Simulation summary

As4BGa2In (space group R3m), -1.6% biaxial strain in the (0001) plane
functional: v2-sregTM
density of states within about 0.2 eV of the Fermi level: 0.030 states/eV per atom

RbCoSe2 (space group I-4m2)
functional: WC
density of states within about 0.2 eV of the Fermi level: 0.925 states/eV per atom

Ba3Y (space group P4/mmm)
functional: DFT-LDA
density of states within about 0.2 eV of the Fermi level: 1.422 states/eV per atom

AgSiSr2 (space group Amm2)
functional: hybrid DFT (HSE06)
density of states within about 0.2 eV of the Fermi level: 0.517 states/eV per atom
mean Fermi velocity: 3.943 10⁵ m/s

L12 Pt3Ti
functional: WC
density of states within about 0.2 eV of the Fermi level: 0.431 states/eV per atom
mean Fermi velocity: 2.549 10⁵ m/s

BiCe2O2 (space group I4/mmm)
functional: DFT (PBEsol)
density of states within about 0.2 eV of the Fermi level: 2.638 states/eV per atom
spin polarisation near the Fermi level: 90.88 %
largest spin moment on one atom: 0.502 μB

AuPd2Sc3 (space group P4/mmm)
functional: SG4
density of states within about 0.2 eV of the Fermi level: 0.733 states/eV per atom

Cu2AgAlS4 (space group I-42m)
functional: DFT (PBEsol)
density of states within about 0.2 eV of the Fermi level: 0.722 states/eV per atom
shear modulus (Hill average): 15.44 GPa
Young's modulus (Hill average): 43.70 GPa
elastic constant C11: 95.19 GPa
elastic constant C12: 85.40 GPa
elastic constant C13: 77.56 GPa

BaRh2Ga (space group R-3m)
functional: rev-vdW-DF2
density of states within about 0.2 eV of the Fermi level: 0.736 states/eV per atom
mean Fermi velocity: 3.540 10⁵ m/s

NbIr (space group Cmmm)
functional: optB86b-vdW
density of states within about 0.2 eV of the Fermi level: 0.786 states/eV per atom
mean Fermi velocity: 4.413 10⁵ m/s

Ti3Mn (space group Immm), at 1.5 GPa
functional: DFT (r2SCAN)
density of states within about 0.2 eV of the Fermi level: 0.714 states/eV per atom
mean Fermi velocity: 3.091 10⁵ m/s

fluorite-type PtSn2, -1% biaxial strain in the (111) plane
functional: r2SCAN+SOC
density of states within about 0.2 eV of the Fermi level: 0.315 states/eV per atom
mean Fermi velocity: 8.457 10⁵ m/s
energy relative to the unstrained cell: 1.623 meV/atom
mean in-plane stress, positive in tension: -1.188 GPa